DFT results

r2SCAN run on cubic magnesium titanium tin oxide (Mg₄TiSnO₈) (space group F-43m), +3% shear strain between [110] and [001] finished: strain energy Es = 3.156 meV atom⁻¹, stress in shear = 3.101 GPa
PET-OMAD-S (machine-learned potential) run on rhombohedral W₃Mo₄ intermetallic (space group R3m), +1.5% uniaxial strain along [0001], other dimensions held finished: strain energy Es = 4.363 meV atom⁻¹, σ_uniaxial (tensile > 0) = 5.776 GPa